DFT results

| formula | symmetry | theory | result |
|---|---|---|---|
| orthorhombic Ba4Br6O2 | Cmc2_1, no. 36 | r2SCAN+rVV10 | crystal density 4.56 g/cm3; energy relative to the most stable decomposition products 25 meV atom⁻¹; cohesive energy of the solid 4.40 eV per atom |
| orthorhombic BaBr3Li | Ama2, no. 40 | r2SCAN+rVV10 | crystal density 4.43 g/cm3; cohesive energy of the solid 3.87 eV per atom |
| monoclinic BIrLa | P2_1/c, no. 14 | DFT (PBE) | crystal density 9.78 g/cm3; energy relative to the most stable decomposition products 7 meV atom⁻¹; cohesive energy of the solid 6.62 eV per atom; DOS(EF) 0.28 per eV per atom |
| trigonal AsHfI | P3m1, no. 156 | r2SCAN+D4 | crystal density 7.22 g/cm3; energy relative to the most stable decomposition products 197 meV atom⁻¹ |
| rhombohedral BBe2C | R3m, no. 160 | r2SCAN meta-GGA | crystal density 2.22 g/cm3; energy relative to the most stable decomposition products 600 meV atom⁻¹; cohesive energy of the solid 5.00 eV per atom; DOS(EF) 0.14 per eV per atom |
| NaPdCd2 | Fm-3m | r2SCAN meta-GGA | crystal density 7.78 g/cm3; energy relative to the most stable decomposition products 56 meV atom⁻¹; cohesive energy of the solid 2.07 eV per atom; DOS(EF) 0.35 per eV per atom |
| monoclinic BiI2Sb | C2/m, no. 12 | r2SCAN+rVV10 | crystal density 6.09 g/cm3; energy relative to the most stable decomposition products 30 meV atom⁻¹; cohesive energy of the solid 2.35 eV per atom |
| cubic Ag6InLi | Fm-3m, no. 225 | r2SCAN meta-GGA | crystal density 9.12 g/cm3; energy relative to the most stable decomposition products 17 meV atom⁻¹; cohesive energy of the solid 2.74 eV per atom; DOS(EF) 0.21 per eV per atom |